1. gas-phase reaction SiH2(OMe2) → SiH2 + Me2O: ωB97M(2)//PBE0-D3(BJ) (remark: not checked against measurements) bond dissociation enthalpy at 298 K 86.0 kJ/mol
2. gas-phase reaction SiI(OMe)3 → Si(OMe)3 + I: r2SCAN-D4//PBE0-D3(BJ) bond dissociation enthalpy at 298 K 332.7 kJ/mol
3. the gas-phase reaction WCl5(NiPr2) → WCl5 + NiPr2: CCSD(T)//PBE0-D3(BJ) (remark: not checked against measurements; spin-orbit coupling is treated only roughly) bond dissociation enthalpy at 298 K 196.3 kJ/mol
4. gas-phase reaction GaH2(iBu) → GaH2 + iBu: CCSD(T)//PBE0-D3(BJ) (remark: not checked against measurements) bond dissociation enthalpy at 298 K 307.6 kJ/mol
5. gas-phase reaction Zr(OH) → Zr + OH: PBE0-D3(BJ) (remark: not checked against measurements; spin-orbit coupling is treated only roughly; a ground state's spin is unsure) bond dissociation enthalpy at 298 K 501.2 kJ/mol, reaction entropy at 298 K and 1 bar 112 J/(mol K)
6. gas-phase reaction ZrCp(NEt2)3 → ZrCp(NEt2)2 + NEt2: r2SCAN-D4//PBE0-D3(BJ) (remark: not checked against measurements) bond dissociation enthalpy at 298 K 312.4 kJ/mol
7. gas-phase reaction ScCp2(tBu) → ScCp2 + tBu: ωB97M(2)//PBE0-D3(BJ) (remark: not checked against measurements) bond dissociation enthalpy at 298 K 217.5 kJ/mol
8. the gas-phase reaction Si(OMe)3(SH) → Si(OMe)3 + SH: ωB97M(2)//PBE0-D3(BJ) (remark: not checked against measurements) bond dissociation enthalpy at 298 K 410.5 kJ/mol
9. gas-phase reaction LaPh3 → LaPh2 + Ph: r2SCAN-D4//PBE0-D3(BJ) (remark: not checked against measurements) bond dissociation enthalpy at 298 K 298.7 kJ/mol
10. the gas-phase reaction Ge(NMe2)(OH)3 → Ge(OH)3 + NMe2: PBE0-D3(BJ) (remark: not checked against measurements) bond dissociation enthalpy at 298 K 300.6 kJ/mol, reaction entropy at 298 K and 1 bar 194 J/(mol K)
11. gas-phase reaction SiH3(NEt2) → SiH2(NEt2) + H: ωB97M(2)//PBE0-D3(BJ) bond dissociation enthalpy at 298 K 373.4 kJ/mol
12. gas-phase reaction SnMe(OH)3 → SnMe(OH)2 + OH: ωB97M-V//PBE0-D3(BJ) (remark: not checked against measurements) bond dissociation enthalpy at 298 K 384.4 kJ/mol, Gibbs energy of reaction at 298 K and 1 bar 336 kJ/mol, Gibbs energy of reaction at 500 K and 1 bar 303 kJ/mol, Gibbs energy of reaction at 700 K and 1 bar 271 kJ/mol
13. gas-phase reaction Mg(nPr)2 → Mg(nPr) + nPr: CCSD(T)//PBE0-D3(BJ) (remark: not checked against measurements) bond dissociation enthalpy at 298 K 243.0 kJ/mol
14. gas-phase reaction YCl3(C2H4) → YCl3 + C2H4: PBE0-D3(BJ) (remark: not checked against measurements) bond dissociation enthalpy at 298 K 75.5 kJ/mol, reaction entropy at 298 K and 1 bar 123 J/(mol K)
15. gas-phase reaction SnCl3(OEt) → SnCl3 + OEt: CCSD(T)//PBE0-D3(BJ) (remark: not checked against measurements) bond dissociation enthalpy at 298 K 315.0 kJ/mol
16. gas-phase reaction AsH2(SH) → AsH2 + SH: r2SCAN-D4//PBE0-D3(BJ) (remark: not checked against measurements) bond dissociation enthalpy at 298 K 248.1 kJ/mol
17. gas-phase reaction Si(NHEt)(NMe2)3 → Si(NMe2)3 + NHEt: ωB97M(2)//PBE0-D3(BJ) (remark: not checked against measurements) bond dissociation enthalpy at 298 K 444.6 kJ/mol
18. gas-phase reaction MgCl(NHMe) → MgCl + NHMe: ωB97M(2)//PBE0-D3(BJ) (remark: not checked against measurements) bond dissociation enthalpy at 298 K 297.7 kJ/mol
19. gas-phase reaction CoCl2(NMe3) → CoCl2 + NMe3: CCSD(T)//PBE0-D3(BJ) bond dissociation enthalpy at 298 K 138.4 kJ/mol
20. gas-phase reaction Zr(OMe)4(SMe2) → Zr(OMe)4 + Me2S: CCSD(T)//PBE0-D3(BJ) (remark: not checked against measurements) bond dissociation enthalpy at 298 K 40.3 kJ/mol
21. gas-phase reaction CoCp(CO)(NH3) → CoCp(CO) + NH3: ωB97M-V//PBE0-D3(BJ) (remark: this method missed its lab check; a ground state's spin is unsure) bond dissociation enthalpy at 298 K 50.8 kJ/mol, Gibbs energy of reaction at 298 K and 1 bar 16 kJ/mol, Gibbs energy of reaction at 500 K and 1 bar -9 kJ/mol, Gibbs energy of reaction at 700 K and 1 bar -34 kJ/mol
22. gas-phase reaction Be(OtBu)2 → Be(OtBu) + OtBu: ωB97M-V//PBE0-D3(BJ) (remark: not checked against measurements) bond dissociation enthalpy at 298 K 525.1 kJ/mol, Gibbs energy of reaction at 298 K and 1 bar 476 kJ/mol, Gibbs energy of reaction at 500 K and 1 bar 439 kJ/mol, Gibbs energy of reaction at 700 K and 1 bar 403 kJ/mol
23. gas-phase reaction SnCl3(NH2) → SnCl2(NH2) + Cl: PBE0-D3(BJ) bond dissociation enthalpy at 298 K 344.3 kJ/mol, reaction entropy at 298 K and 1 bar 133 J/(mol K)
24. gas-phase reaction WO2I2 → WOI2 + O: ωB97M-V//PBE0-D3(BJ) (remark: not checked against measurements; unsure, as CCSD(T) disagrees) bond dissociation enthalpy at 298 K 645.6 kJ/mol, Gibbs energy of reaction at 298 K and 1 bar 599 kJ/mol, Gibbs energy of reaction at 500 K and 1 bar 567 kJ/mol, Gibbs energy of reaction at 700 K and 1 bar 536 kJ/mol
25. gas-phase reaction Mo(C2Me2)(CO)5 → Mo(C2Me2)(CO)4 + CO, C2Me2: 2-butyne: ωB97M(2)//PBE0-D3(BJ) (remark: this method missed its lab check) bond dissociation enthalpy at 298 K 97.1 kJ/mol
26. gas-phase reaction BI2 → BI + I: CCSD(T)//PBE0-D3(BJ) (remark: not checked against measurements) bond dissociation enthalpy at 298 K 196.1 kJ/mol
27. gas-phase reaction Ba(dmap)2 → Ba(dmap) + dmap, dmap: 1-dimethylamino-2-propoxo: ωB97M-V//PBE0-D3(BJ) (remark: not checked against measurements) bond dissociation enthalpy at 298 K 442.8 kJ/mol, Gibbs energy of reaction at 298 K and 1 bar 378 kJ/mol, Gibbs energy of reaction at 500 K and 1 bar 331 kJ/mol, Gibbs energy of reaction at 700 K and 1 bar 284 kJ/mol
28. gas-phase reaction Nb(vinyl)F4 → NbF4 + vinyl: ωB97M-V//PBE0-D3(BJ) (remark: not checked against measurements) bond dissociation enthalpy at 298 K 261.1 kJ/mol, Gibbs energy of reaction at 298 K and 1 bar 208 kJ/mol, Gibbs energy of reaction at 500 K and 1 bar 171 kJ/mol, Gibbs energy of reaction at 700 K and 1 bar 135 kJ/mol
29. gas-phase reaction Ta(tBu)Cl4 → TaCl4 + tBu: r2SCAN-D4//PBE0-D3(BJ) bond dissociation enthalpy at 298 K 158.6 kJ/mol
30. gas-phase reaction TeH(SMe) → TeH + SMe: r2SCAN-D4//PBE0-D3(BJ) (remark: not checked against measurements; spin-orbit coupling is treated only roughly) bond dissociation enthalpy at 298 K 197.6 kJ/mol
31. gas-phase reaction NbO(NMe2)3 → NbO(NMe2)2 + NMe2: ωB97M(2)//PBE0-D3(BJ) (remark: not checked against measurements) bond dissociation enthalpy at 298 K 353.2 kJ/mol
32. gas-phase reaction GaH2I → GaH2 + I: PBE0-D3(BJ) (remark: not checked against measurements) bond dissociation enthalpy at 298 K 316.5 kJ/mol, reaction entropy at 298 K and 1 bar 122 J/(mol K)